Calculated properties

chalcopyrite copper aluminum diselenide; Kwant, on bands from HSE06 with spin-orbit coupling; peak forward tunneling current density -1.2 log₁₀ of A/cm²; tunneling resistance-area product (RA) at zero bias -0.4 log₁₀ of Ω cm²; tunnel current density J<sub>tun</sub> at a reverse voltage of 0.3 V 1.03 log₁₀ of A/cm²
defect chalcopyrite zinc thiogallate (I-4, no. 82); Kwant, on bands from HSE06 with spin-orbit coupling; peak forward tunneling current density -3.6 log₁₀ of A/cm²; tunneling resistance-area product (RA) at zero bias 1.94 log₁₀ of Ω cm²; tunnel current density J<sub>tun</sub> at a reverse voltage of 0.3 V -1.2 log₁₀ of A/cm²
KMgP (P4/nmm); Kwant, on bands from HSE06 with spin-orbit coupling; peak forward tunneling current density -5.3 log₁₀ of A/cm²; tunneling resistance-area product (RA) at zero bias 3.2 log₁₀ of Ω cm²; tunnel current density J<sub>tun</sub> at a reverse voltage of 0.3 V -1.17 log₁₀ of A/cm²
CuInSnS4 (Imma); Kwant, on bands from HSE06 with spin-orbit coupling (remark: for an indirect gap, without phonons); peak forward tunneling current density -4.55 log₁₀ of A/cm²; tunneling resistance-area product (RA) at zero bias 2.3 log₁₀ of Ω cm²; tunnel current density J<sub>tun</sub> at a reverse voltage of 0.3 V 3.4 log₁₀ of A/cm²
BiSb<sub>3</sub>S<sub>6</sub> (P2<sub>1</sub>/m, no. 11), plane: (-1 0 2), donors: 5, acceptors: 5, bias: 0.3; Kwant, on bands from HSE06 with spin-orbit coupling (remark: or less, for an indirect gap, without phonons); peak forward tunneling current density -6 log₁₀ of A/cm²
wurtzite-derived zinc antimony nitride; Kwant, on bands from HSE06 with spin-orbit coupling; peak forward tunneling current density 3.03 log₁₀ of A/cm²; tunneling resistance-area product (RA) at zero bias -4.6 log₁₀ of Ω cm²; tunnel current density J<sub>tun</sub> at a reverse voltage of 0.3 V 4.9 log₁₀ of A/cm²
AcN (P63mc); Kwant, on bands from HSE06 with spin-orbit coupling (remark: or less, for an indirect gap, without phonons); peak forward tunneling current density -6 log₁₀ of A/cm²; tunnel current density J<sub>tun</sub> at a reverse voltage of 0.3 V -6 log₁₀ of A/cm²
RbZn4P3 (P4/mmm); Kwant, on bands from HSE06 with spin-orbit coupling; peak forward tunneling current density -1.7 log₁₀ of A/cm²; tunneling resistance-area product (RA) at zero bias -0.5 log₁₀ of Ω cm²; tunnel current density J<sub>tun</sub> at a reverse voltage of 0.3 V 2.27 log₁₀ of A/cm²
BeSiP2 (I-42d); Kwant, on bands from HSE06 with spin-orbit coupling; peak forward tunneling current density -2.47 log₁₀ of A/cm²; tunneling resistance-area product (RA) at zero bias 0.5 log₁₀ of Ω cm²; tunnel current density J<sub>tun</sub> at a reverse voltage of 0.3 V 0.6 log₁₀ of A/cm²
tin dioxide (I-42d, no. 122); Kwant, on bands from HSE06 with spin-orbit coupling (remark: or less); peak forward tunneling current density -6 log₁₀ of A/cm²; tunnel current density J<sub>tun</sub> at a reverse voltage of 0.3 V -6 log₁₀ of A/cm²
Ca<sub>2</sub>Cu<sub>3</sub>SbO<sub>6</sub> (R-3c, no. 167); Kwant, on bands from HSE06 with spin-orbit coupling (remark: or less); peak forward tunneling current density -6 log₁₀ of A/cm²
magnesium zinc sulfide Mg<sub>2</sub>ZnS<sub>3</sub> (Cc, no. 9); Kwant, on bands from HSE06 with spin-orbit coupling (remark: or less); peak forward tunneling current density -6 log₁₀ of A/cm²
rubidium copper oxide RbCuO (I4/mmm, no. 139); Kwant, on bands from HSE06 with spin-orbit coupling (remark: or less); peak forward tunneling current density -6 log₁₀ of A/cm²
rocksaline MgMoN<sub>2</sub>; Kwant, on bands from HSE06 with spin-orbit coupling (remark: or less, for an indirect gap, without phonons); peak forward tunneling current density -6 log₁₀ of A/cm²; tunnel current density J<sub>tun</sub> at a reverse voltage of 0.3 V -6 log₁₀ of A/cm²
Rb3CuSe2 (R-3c); Kwant, on bands from HSE06 with spin-orbit coupling (remark: or less); peak forward tunneling current density -6 log₁₀ of A/cm²
wurtzite beryllium oxide; Kwant, on bands from HSE06 with spin-orbit coupling (remark: or less); peak forward tunneling current density -6 log₁₀ of A/cm²; tunnel current density J<sub>tun</sub> at a reverse voltage of 0.3 V -6 log₁₀ of A/cm²